Calculated properties

| compound | space group | case | functional | remark | result |
|---|---|---|---|---|---|
| orthorhombic Cu₅CoSn₂ | Pmm2 | at 2.5 gigapascals | DFT (PBEsol) | - | electronic density of states at the Fermi level N(E_F) 0.541 states/eV per atom |
| rhombohedral InGaAsSb | R3m | biaxially strained by +3% in the (10-10) plane, cell otherwise fixed | DFT (PBE) | - | electronic density of states at the Fermi level N(E_F) 0.111 states/eV per atom |
| RuNiGe2 | P21 | +1.5% biaxial strain in the (010) plane, other dimensions held | DFT (PBE) | - | electronic density of states at the Fermi level N(E_F) 0.157 states/eV per atom; energy relative to the unstrained structure 6.358 meV/atom; mean biaxial stress (tension positive) 4.651 GPa |
| WRuGeSi3 | P4mm | - | LDA+SOC | - | electronic density of states at the Fermi level N(E_F) 0.468 states/eV per atom |
| cubic CuW₃ | Fm-3m | - | PW91 | - | electronic density of states at the Fermi level N(E_F) 1.171 states/eV per atom |
| monoclinic ordered NiGe₀.₅Si₀.₅ | P2₁/m | at 6 gigapascals | DFT (PBE) | - | electronic density of states at the Fermi level N(E_F) 0.252 states/eV per atom |
| PtPd2GaAl2 | Cmmm | - | DFT (PBEsol) | - | electronic density of states at the Fermi level N(E_F) 0.318 states/eV per atom |
| Bi2Te3-type In₂Te₃ | R-3m | - | rev-vdW-DF2 | - | electronic density of states at the Fermi level N(E_F) 0.247 states/eV per atom |
| Co2Cu2InTl | P-6m2 | - | WC | - | electronic density of states at the Fermi level N(E_F) 0.648 states/eV per atom; spin polarisation near the Fermi level -34.22 %; maximum local spin moment 1.291 Bohr magnetons |
| tetragonal NbW | I4₁/amd | biaxially strained by -3% in the (110) plane | DFT (PBE) | - | electronic density of states at the Fermi level N(E_F) 0.622 states/eV per atom; energy relative to the unstrained structure 34.39 meV/atom; mean biaxial stress (tension positive) -11.61 GPa |
| hexagonal VN | P6₃mc | biaxially strained by +1% in the (0001) plane | SCAN | - | electronic density of states at the Fermi level N(E_F) 0.477 states/eV per atom; mean magnitude of the group velocity on the Fermi surface 2.448 10⁵ m/s |
| Ag2CuSn | P21/m | +1.5% biaxial strain in the (100) plane | LAK | - | electronic density of states at the Fermi level N(E_F) 0.242 states/eV per atom |
| VSiC2 | P-4m2 | - | DFT (r2SCAN) | - | electronic density of states at the Fermi level N(E_F) 0.385 states/eV per atom; mean magnitude of the group velocity on the Fermi surface 3.165 10⁵ m/s; maximum local spin moment 0.763 Bohr magnetons |
| Lu2ScTiO6 | I4/m | - | DFT (r2SCAN) | - | electronic density of states at the Fermi level N(E_F) 0.443 states/eV per atom; spin polarisation near the Fermi level 87.49 %; maximum local spin moment 0.500 Bohr magnetons |
| cubic MnNi₃ | Pm-3m | biaxially strained by +1.6% in the (110) plane, cell otherwise fixed | DFT (LDA) | doubtful | electronic density of states at the Fermi level N(E_F) 1.518 states/eV per atom |
| hexagonal ordered Ta₀.₅Nb₀.₅N | P-6m2 | at 12 gigapascals | revPBE | - | electronic density of states at the Fermi level N(E_F) 0.175 states/eV per atom; mean magnitude of the group velocity on the Fermi surface 4.874 10⁵ m/s |
| face-centered cubic Pt | - | biaxially strained by -1.2% in the (111) plane | DFT (PBE) | - | electronic density of states at the Fermi level N(E_F) 1.803 states/eV per atom; mean magnitude of the group velocity on the Fermi surface 4.360 10⁵ m/s |
| cubic ZrN | - | - | WC | - | electronic density of states at the Fermi level N(E_F) 0.339 states/eV per atom; mean magnitude of the group velocity on the Fermi surface 10.15 10⁵ m/s |
| tetragonal Ag₄CuNiSn₂ | P-4m2 | - | DFT (PBE) | - | electronic density of states at the Fermi level N(E_F) 0.367 states/eV per atom |
| TiC | Fm-3m | on the lattice of VC | DFT (LDA) | - | electronic density of states at the Fermi level N(E_F) 0.132 states/eV per atom |
| tetragonal Pb₂BiVO₆ | P4/mmm | at 12 gigapascals | DFT (PBEsol) | not the ground state; doubtful | electronic density of states at the Fermi level N(E_F) 0.416 states/eV per atom |
| Ta | Im-3m | - | revTPSS | - | electronic density of states at the Fermi level N(E_F) 1.257 states/eV per atom; mean magnitude of the group velocity on the Fermi surface 6.338 10⁵ m/s |
| cubic HfTa₂ | Fd-3m | - | revPBE | doubtful | electronic density of states at the Fermi level N(E_F) 2.470 states/eV per atom |
| rhombohedral SnSiGeC | R3m | - | PW91 | - | electronic density of states at the Fermi level N(E_F) 0.040 states/eV per atom |